Calculated properties

According to binary-encounter-Bethe (BEB) theory on G0W0 levels//ωB97X-D3(BJ), gaseous H2 (name: hydrogen) (remark: not checked against measurements) has a total electron-impact ionization cross section Q_ion(20 eV) of 0.204 Å², a total electron-impact ionization cross section Q_ion(30 eV) of 0.601 Å², a total electron-impact ionization cross section Q_ion(50 eV) of 0.889 Å², a total electron-impact ionization cross section Q_ion(70 eV) of 0.937 Å², a total electron-impact ionization cross section Q_ion(100 eV) of 0.897 Å² and a total electron-impact ionization cross section Q_ion(200 eV) of 0.686 Å².